Simulation summary

0.25 ML O(hcp)/Ru(0001) in the (2×2) phase, reaction MoOCl4 → MoCl4* + O*, A = 1.01 nm², P = 10 Pa; transition-state theory on rev-vdW-DF2//r2SCAN+rVV10 (remark: this method missed its lab check on sticking probabilities; a higher saddle may lie on the way; the product can fall back, so it assumes a further step that takes 1 s; with estimated vibrations); log10 of the net rate per site in s⁻¹, ignoring competing reactions (150 °C): -3.7; log10 of the net rate per site in s⁻¹, ignoring competing reactions (250 °C): -2.9; log10 of the net rate per site in s⁻¹, ignoring competing reactions (350 °C): -2.3; log10 of the net rate per site in s⁻¹, ignoring competing reactions (450 °C): -1.9
gaseous PtBr2(CO), name: dibromo(carbonyl)platinum; PBE0-D3(BJ)//ωB97X-D3(BJ) (remark: not checked against measurements); vertical ionization energy: 9.32 eV; adiabatic ionization energy: 9.26 eV; vertical electron affinity: 2.56 eV; adiabatic electron affinity: 3.16 eV; anion vertical detachment energy: 3.60 eV
chlorine-terminated Si(110) surface, reaction GeCl2(g) + Cl* → GeCl3* (insertion in a surface bond) at a surface Si atom, 1.25 nm² slab cell; HSE06-D3(BJ)//r2SCAN+rVV10 with a CCSD(T) cluster correction (remark: not checked against measurements; includes the strain of a crowded layer); activation barrier (from the adsorbed state): 2.22 eV; transition-state energy (relative to the separated reactants): 1.79 eV; reverse barrier: 1.40 eV; overall barrier (largest rise from any state to a later one): 2.22 eV
third transition state in the aqueous cleavage of the Si-O bond of Si(OH)3-OZr(OH)3 (a cluster model of a silicate of Zr) by HF with H3O⁺, 3 further explicit waters, etchant at 1 mol/L, its parts already together, associative path; at this point: Si-O breaks; B3LYP-D4/C-PCM; Si-O distance (bond to the leaving group): 2.289 Å; magnitude of the imaginary frequency: 158 cm-1
isolated neutral Ti–Ga atom pair, lowest-energy electronic solution found, head-on encounter, energy as E_CM; scalar-relativistic ωB97M-V (remark: not checked against measurements); distance of closest approach (at 1 eV): 1.979 Å; distance of closest approach (at 3 eV): 1.814 Å; distance of closest approach (at 10 eV): 1.537 Å; distance of closest approach (at 30 eV): 1.270 Å; distance of closest approach (at 100 eV): 0.991 Å; distance of closest approach (at 300 eV): 0.743 Å
amorphous SiO2 with 4.1 OH per nm², reaction CCTBA → Co2(CO)5(C6H10)* + CO (CCTBA = dicobalt hexacarbonyl tert-butylacetylene), 1.45 nm² cell; rev-vdW-DF2//r2SCAN+rVV10 (remark: not checked against measurements; one patch of a glass that a learned potential made; the slab has a lower form); reaction energy (from the separated reactants to the adsorbed products): 0.50 eV; reaction energy (from the separated reactants to the separated products): 0.72 eV; desorption energy of the gaseous product: 0.21 eV
a-MoO3 surface (4.1 OH nm⁻²) representing the native oxide of molybdenum, reaction O-H* + MoO2Cl2 → O-MoO2Cl* + HCl, lateral cell area: 1.46 nm²; optB88-vdW//r2SCAN+rVV10 (remark: r2SCAN+rVV10 missed its lab check on barriers; from a constrained structure, not a true saddle; one patch of a glass that a learned potential made); activation barrier (from the adsorbed state): 0.94 eV; transition-state energy (relative to the separated reactants): 0.00 eV
Al-terminated L12 Al3Sc(100) with one adsorbed H atom per cell, 134 Å² surface cell; r2SCAN; mean Al-H bond length between added atoms and the substrate: 1.81 Å
the reaction N2* → 2 N* on Si-terminated CoSi2(111); harmonic transition-state theory on r2SCAN+rVV10//rev-vdW-DF2 (remark: the same calculation in rev-vdW-DF2 missed its lab check on barriers; the surface itself rearranges; a much lower path may exist); log10 of the forward rate constant in s⁻¹ (200 °C): -13.2; log10 of the forward rate constant in s⁻¹ (300 °C): -9.4; log10 of the forward rate constant in s⁻¹ (400 °C): -6.7; log10 of the backward rate constant in s⁻¹ (300 °C, per site at unit coverages): 0.1; log10 of the reaction probability per collision from the gas (300 °C): -21.7
the fcc Ir(111) / 6.9 S atoms per nm² / fcc Ir(111) junction, listed from the bottom up, close-packed rows parallel, the two leads twinned; r2SCAN + Landauer transport (remark: this method missed its lab check on sharp joins of pure metals; an idealized interface); specific resistance: 0.677 fΩ m²; mean electron reflection probability: 56.2 %; Landauer conductance per area: 0.8298 ×10¹⁵ S/m²
monoclinic ZrO2 (P21/c), Ti on Zr's site, charge +2, spin 1, about C1 symmetry, nucleus: Ti with 7 O at 1.89 to 2.17 Å, part of the defect, 2.11 Å from the atom with the most spin; PBEsol on HSE06 geometries (remark: not checked against measurements; a lower, rearranged state exists); quadrupole coupling eQVzz/h of ⁴⁷Ti: -19.5 MHz
gaseous chlorodimethylaluminium dimer ([AlMe2Cl]2), Al atom (bonded to 2 C and 2 Cl; one of 2 alike), isolated-molecule calculation; PBEsol ΔSCF on r2SCAN+rVV10 geometries (remark: its lab check passed, but lacked some of these elements; its calibration, in a metal, may not carry over); core-level Al 2p3/2 binding energy (from the vacuum level, calibrated to one measured line): 79.93 eV